1. low-density amorphous InGaZnO4 (5.24 g/cm³), Ga atom (neighbours O at 1.80, 1.81, 1.87 and 1.94 Å; nearest metal Zn at 2.84 Å), pristine structure from quench run 1: r²SCAN ΔSCF (remark: not checked against measurements; a learned potential made the glass) Ga 2p core-level shift (CLS) from the mean Ga binding energy in the pristine film 0.23 eV